Simulation summary

PbSb2Sr2 (Cmc2_1, #36) by DFT-LDA → calculated Eg 0.29 eV